Simulation summary

Within DFT-r2SCAN, copper(II) tantalate (CuTa₂O₆) [C2/m, no. 12] is found to have a modulus of the Cu atomic spin moment with SO coupling of 0.68 μ_B.

Within r2SCAN+rVV10 shifted to the HSE06 gap, Au1 I6 Li1 [P1̄, no. 2] is found to have a calculated absorption onset relative to the band gap of 0.02 eV, a direct absorption edge (α = 10 μm⁻¹) of 1.61 eV, a direct absorption coefficient at 589 nm of 35 per μm and a limiting efficiency of a 0.5-micrometre-thick solar cell based on the direct absorption spectrum of 31.9 %.

Within DFT-r2SCAN, Au1 Ca5 Zn4 [P4/mmm, no. 123] is found to have a N(EF) with SOC of 0.60 per eV per atom.

BiAuS2 [P2/c] was studied in r2SCAN+rVV10, where its DOS-weighted average of E − E_VBM over occupied S 3p states equals -3.13 eV.